{"formula": "V2Al5", "sg": "P4/mbm", "case": "-0.5% equibiaxial strain in (001)", "xc": "PET-MAD-S 1.6 (machine-learned potential)", "strain energy [meV atom⁻¹]": 0.797, "average in-plane normal stress (+ tensile, − compressive) [GPa]": -1.637}
{"formula": "Ag7In5", "sg": "Imm2", "case": "+2.4% uniaxial deformation along [100], cell otherwise fixed", "xc": "PET-OMat-S (machine-learned potential)", "strain energy [meV atom⁻¹]": 2.531, "uniaxial tensile stress (negative in compression) [GPa]": 1.514}
{"formula": "Li8Eu2Nd5Ge10", "sg": "Cmmm", "xc": "PBE+U", "volume [A^3/atom]": 21.1}
{"formula": "ordered Ta0.5Nb0.5VO5", "sg": "Pm", "xc": "hybrid DFT (HSE06)", "computed direct gap E_g,dir [eV]": 3.286}
{"formula": "Mn4P", "sg": "Pm-3m", "xc": "DFT-PBE", "remark": "not the ground state", "volume [A^3/atom]": 16.0}
{"formula": "Ta3Mo3Co7", "sg": "R3m", "xc": "DFT (LDA)", "density ρ [g/cc]": 12.81, "mean NN distance [angstrom]": 2.438, "unit-cell edge length a [angstrom]": 4.706, "c [angstrom]": 25.21, "mean first-shell distance at the Ta site [angstrom]": 2.774}
{"formula": "CrFeCN", "sg": "P3m1", "xc": "DFT-PBEsol", "density of states within about 0.2 eV of the Fermi energy [states/eV per atom]": 0.700, "average Fermi velocity [10⁵ m/s]": 2.373, "spin polarization around the Fermi energy [%]": -20.40, "largest on-site spin moment [Bohr magnetons]": 1.319}
{"formula": "Re2MoO9", "sg": "P4/mmm", "case": "under uniaxial strain of -3% in the [110] direction", "xc": "DFT-PBE", "density of states within about 0.4 eV of the Fermi energy [states/eV per atom]": 0.172, "strain energy [meV atom⁻¹]": 8.817, "uniaxial tensile stress (negative in compression) [GPa]": -6.622}
{"formula": "CdHgSTe", "sg": "P3m1", "case": "+0.8% biaxial strain in the (0001) plane", "xc": "DFT-PBEsol", "unit-cell edge length a [angstrom]": 4.408, "c [angstrom]": 7.125, "density ρ [g/cc]": 6.547, "mean NN distance [angstrom]": 2.612, "distance from cadmium to the closest atom in its first coordination shell [angstrom]": 2.519, "distance from Cd to its farthest first-shell neighbor [angstrom]": 2.768}
{"formula": "AgGaSSe", "case": "two-dimensional crystal", "xc": "DFT (r2SCAN)", "density of states within about 0.2 eV of the Fermi energy [states/eV per atom]": 0.679, "average in-plane Young's modulus of the sheet [N/m]": 20.02}
{"formula": "CuTe2I", "sg": "P2_1/c", "xc": "PBEsol+D3(BJ)", "remark": "doubtful", "average electron effective mass [m0]": 0.79}
{"formula": "In3GaS4", "case": "sheet, -0.5% biaxial strain in its plane", "xc": "DFT-PBE", "remark": "doubtful", "electron affinity (EA) [eV]": 4.37}
{"formula": "Fe5ZnO8", "sg": "F-43m", "case": "+1% uniaxial strain along [111], other dimensions held", "xc": "DFT-PBEsol", "remark": "not the ground state", "density of states within about 0.4 eV of the Fermi energy [states/eV per atom]": 0.761, "spin polarization around the Fermi energy [%]": -94.34, "largest on-site spin moment [Bohr magnetons]": 3.378, "strain energy [meV atom⁻¹]": 0.679, "uniaxial tensile stress (negative in compression) [GPa]": 2.765}
{"formula": "ordered TiSi0.5Ge0.5", "sg": "Pmma", "case": "+3% equibiaxial strain in (100)", "xc": "DFT (LDA)", "computed VBM–CBM gap [eV]": 0.00}
{"formula": "FeCo2", "sg": "P-3m1", "xc": "PW91", "density of states within about 0.2 eV of the Fermi energy [states/eV per atom]": 1.063, "average Fermi velocity [10⁵ m/s]": 2.965, "spin polarization around the Fermi energy [%]": -44.43, "largest on-site spin moment [Bohr magnetons]": 2.295}
{"formula": "Ti3MoN2", "sg": "Imm2", "case": "-3% equibiaxial strain in (001)", "xc": "DFT (r2SCAN)", "density of states within about 0.2 eV of the Fermi energy [states/eV per atom]": 0.600}